Computed values

## trigonal BeS [No. 164]
M06-SX results
electron effective mass m*: 0.51 m₀

## trigonal Hf2Se10Sn2Zr [No. 164]
r²SCAN+D3(BJ) results
electron effective mass m*: 0.44 m₀

## rhombohedral GaInSb7Sc5 [No. 160]
PBEsol results
remark: doubtful: the gap is so narrow that the bands may be inverted
electron effective mass m*: 0.07 m₀

## rhombohedral GaIn6P7 [No. 146]
HSE06 results
electron effective mass m*: 0.09 m₀

## monoclinic O3Sc2 [No. 12], +3.6% shear strain between [001] and [010]
r2SCAN results
electron effective mass m*: 2.58 m₀

## brannerite-type O6V2Zn, +2% uniaxial strain along [001]
r2SCAN results
remark: doubtful
electron effective mass m*: 1.92 m₀

## monoclinic As3Ga7P2Sb2 [No. 8], at 2 GPa
PBEsol results
remark: doubtful: the gap is so narrow that the bands may be inverted
electron effective mass m*: 0.04 m₀

## monoclinic CaCl4Sn [No. 12]
HSE06 results
electron effective mass m*: 0.82 m₀

## monoclinic AlBNP [No. 12]
MN15-L results
electron effective mass m*: 0.54 m₀

## tetragonal B4N5Sb [No. 82]
GFN1-xTB (tight binding) results
electron effective mass m*: 1.65 m₀

## monoclinic Ge5Pb3Se2Te6 [No. 8], +0.5% uniaxial strain along [100]
PBEsol results
remark: doubtful: the gap is so narrow that the bands may be inverted
electron effective mass m*: 0.23 m₀

## rhombohedral Rb3SeTe3V [No. 160]
HSE06 results
electron effective mass m*: 1.22 m₀

## orthorhombic CFI3 [No. 62], on the lattice of CBr3F
PBEsol+D3(BJ) results
electron effective mass m*: 0.49 m₀

## monoclinic O4SZn2 [No. 13]
LDA+U results
electron effective mass m*: 0.39 m₀

## Ne [Im-3m], +2% biaxial strain in the (001) plane
TASK results
electron effective mass m*: 0.77 m₀
observed: unstrained Ne (solid, Fm-3m): electron mass = 0.5 m_e (from Wannier series of CH3I impurity, impurity exciton spectra)

## tetragonal FLiSeSr [No. 129]
mTASK results
electron effective mass m*: 0.51 m₀